{"compound": "gas-phase Pt(acac)2 + O -> Pt(CH3C(O)CHC(CH2)O)(acac) + OH", "system": "acac: acetylacetonate", "method": "transition-state theory with Eckart tunneling on ωB97M-V//ωB97X-D3(BJ)", "remark": "not checked against measurements", "log10 rate constant (cm3 molecule-1 s-1, 100 °C, high-P limit)": -14.0, "log10 rate constant (cm3 molecule-1 s-1, 200 °C, high-P limit)": -13.6, "log10 rate constant (cm3 molecule-1 s-1, 300 °C, high-P limit)": -13.2, "log10 rate constant (cm3 molecule-1 s-1, 400 °C, high-P limit)": -12.9}
{"compound": "hexagonal Ru", "space_group": "No. 194", "system": "Mn impurity on the (0001) surface, close-packed A step with fourfold microfacet, stepped (01-19) without reconstruction (A and B steps alternate, average terrace width 10.5 Å), substitutional Mn_Ru in the step-edge row, 8.1 Å of step per Mn", "method": "RPBE on rescaled PBEsol geometries", "local magnetic moment on Mn [μB]": 3.6}
{"compound": "Ca and Nb co-doped wurtzite GaN (8.33% and 4.17% of cation sites, respectively)", "system": "zero pressure, one Ga42Ca4Nb2N48 SQS", "method": "PBEsol", "remark": "not checked against measurements", "a-axis lattice constant [Å]": 3.244, "c lattice parameter [Å]": 5.230}
{"compound": "ferroelectric orthorhombic HfO2", "system": "O monovacancy complexed with a substitutional La impurity at the Hf site, charge 0, spin 1/2, on the O site with 3 Hf at a mean 2.10 Å, about C1 symmetry, nucleus: O with 3 Hf at 2.03 to 2.24 Å, 4.01 Å from the atom with the most spin", "method": "r²SCAN on HSE06 geometries", "remark": "the electron may be partly the host's own; in a test radical the isotropic part was over 25% off the all-electron value", "¹⁷O isotropic hyperfine coupling constant [MHz]": -8.62, "anisotropic ¹⁷O hyperfine coupling constant b (A∥ = a + 2b) [MHz]": -2.23}
{"compound": "SiO2(101) (α-cristobalite, 4.9 single silanols/nm²)", "system": "band of the O-H stretch of weakly hydrogen-bonded OH bonded to Si (4 modes per cell) at the reacting site after the step O-H* + MoOCl4 → O-MoOCl3* + HCl, 1.6 nm² supercell", "method": "PBEsol", "remark": "not checked against measurements; the product may have lower forms; rough, from few k-points", "IR intensity per cell summed over both in-plane directions [km/mol]": 1200}
{"compound": "amorphous Ga2O3", "system": "O atom (bonded to 3 Ga; 2.74 Å from the defect) at an O vacancy (charge +2; the missing O was bonded to 3 Ga; nearest metals Ga at 2.1 Å, Ga at 2.2 Å, Ga at 3.0 Å, Ga at 3.1 Å and Ga at 3.3 Å)", "method": "r2SCAN", "remark": "such values missed their lab check; a learned potential made the glass", "¹⁷O quadrupolar coupling constant C_Q [MHz]": 4.26, "quadrupole asymmetry parameter η": 0.73}
{"compound": "silicon-doped wurtzite Zn0.67Mg0.33O (4.17% of the cation sites) with 4.17% compensating cation vacancies", "system": "zero pressure, one Zn28Mg16Si2O48 SQS", "method": "r²SCAN+rVV10", "remark": "this method missed its lab check", "ε∞ perpendicular to c": 3.51, "εzz^∞ (z ∥ c)": 3.57}
{"compound": "gas-phase dissociation CoCp(CO)(thf) → CoCp(CO) + THF", "system": "thf: tetrahydrofuran", "method": "B2GP-PLYP-D3(BJ)//ωB97X-D3(BJ)", "remark": "not checked against measurements; the double hybrid and the other functionals disagree; a ground state's spin is unsure; spin-contaminated", "dissociation energy at 0 K [eV]": -0.18}